Simulation summary

Crystal, Symmetry, Method, K_0 [GPa]
Bi4Cu4W7O29(SO3), "P1, No. 1", DFT-r2SCAN, 72
lead tellurite, "P2_1/m, No. 11", r2SCAN+rVV10, 42